* GeSi2 (Imma, orthorhombic), biaxial ε∥ = -1%, (001) plane: GFN1-xTB (tight binding) strain energy Es 1.830 meV/atom, ⟨σ∥⟩ (tension positive) -1.302 GPa
* Sn3HfS4Se4 (P3m1, trigonal): rev-vdW-DF2 conduction-band effective mass 0.50 m₀
* ordered AlSb0.5As0.5 (P4/mmm, tetragonal): DFT-HSE06 (remark: doubtful: the cell and its end members may not have kept one structure) AlAs–AlSb mixing energy (Fm-3m endmembers as reference) 70.70 meV/atom
* Sn2Ru (I4/mcm, tetragonal): DFT-PBEsol frequency of the lowest Γ-point optical mode (negative values denote imaginary frequencies) 78.48 1/cm
* InSn3Au2 (P-6m2, hexagonal): DFT-HSE06 (remark: doubtful: it relaxed to a cell whose proportions differ from the given one's by over 8%) formation energy per atom 0.0 eV atom⁻¹
* Ga2CdSe2Te2 (C2, monoclinic): DFT-r2SCAN V/N 29 Å^3/atom
* V2W (P-3m1): DFT-r2SCAN V/N 14 Å^3/atom
* Sc2AlN3 (P21/m): WC (remark: doubtful: it includes the strain energy of another functional's geometry) formation energy per atom -2.0 eV atom⁻¹
* HgZn6Se3Te4 (R3m, rhombohedral), using the Cd6HgSe3Te4 cell parameters: DFT-HSE06 computed direct band gap 0.310 eV
* GaBNP (P3m1): r2SCAN-L formation energy per atom -0.1 eV atom⁻¹
* Al3GaP2As2 (Amm2), +1.6% uniaxial strain along [100], other dimensions held: DFT-PBEsol (remark: doubtful) average ε∞ 9.719, n_avg (long-wavelength limit, mean over directions) 3.118
* HgCu2GeS2Se2 (C2, monoclinic): DFT-r2SCAN formation energy per atom -0.3 eV atom⁻¹
* niobium monosulfide (P63/mmc, hexagonal), starting prototype: wurtzite: DFT-r2SCAN ⟨vF⟩ 3.732 10⁵ m/s, direction-averaged Drude plasma frequency 5.678 eV, Drude ħω_p (ab-plane component) 4.713 eV, Drude plasma energy ħω_p along the c axis 7.230 eV, ρ × λ (directional average) 8.007 10⁻¹⁶ Ω m², in-plane ρλ product 10.45 10⁻¹⁶ Ω m²
* AlLa3O (Pm-3m, cubic), shear strain of +1.12% between the [110] and [001] directions: sX-LDA electronic density of states near the Fermi level (within about 0.2 eV) 0.373 states/eV per atom, strain energy Es 0.376 meV/atom, shear stress 0.439 GPa
* SbScO3 (R3m, rhombohedral): DFT-PBEsol hole conductivity effective mass (directional harmonic mean) 1.668 m₀, Hill-averaged shear modulus GH 34.28 GPa, polycrystalline Young's modulus (Hill) 90.79 GPa, highest zone-center phonon frequency of the computed cell 718.5 1/cm, νH 0.324, isotropic aggregate VP 5.178 km s⁻¹
* K3SbTe3 (R3m, rhombohedral): DFT-PBEsol hole conductivity effective mass (directional harmonic mean) 0.688 m₀, Hill-averaged shear modulus GH 7.43 GPa, polycrystalline Young's modulus (Hill) 18.86 GPa, second-order elastic constant C11 21.35 GPa, second-order elastic constant C12 5.73 GPa
* BaGeAs2O8 (C2/m, monoclinic), biaxial ε∥ = -1%, (001) plane: DFT-r2SCAN (remark: without LO-TO splitting) highest phonon wavenumber at q = 0 (without LO–TO splitting) 941 1/cm
* Na2MgZrSe4 (P2/m), +0.5% biaxial strain in the (010) plane: DFT-PBEsol (remark: without LO-TO splitting) highest phonon wavenumber at q = 0 (without LO–TO splitting) 271 1/cm
* Ga2MnV (F-43m, cubic), using the VMnAl2 cell parameters: DFT-r2SCAN (remark: doubtful) computed energy band gap 0.0 eV
* L12 trinickel aluminide, biaxial ε∥ = +1.6%, (001) plane: r2SCAN+rVV10 magnetic moment per atom 0.2 μ_B/atom [expt.: unstrained Ni3Al (Pm-3m): saturation moment per atom = 0.0563 μB (magnetization measurement)]
* Al3CuNiPt (Amm2, orthorhombic): MACE-MPA-0 (machine-learned potential) V/N 14 Å^3/atom
* PtNb7 (P4/mmm, tetragonal): GFN1-xTB (tight binding) bulk modulus B0 109 GPa
* Al3Rh4Ti (P4/mmm, tetragonal): r2SCAN+SOC formation energy per atom -1.1 eV atom⁻¹
* In6Sr4O12Te (I-43m, cubic): LC-ωPBE frequency of the lowest Γ-point optical mode (negative values denote imaginary frequencies) 38.15 1/cm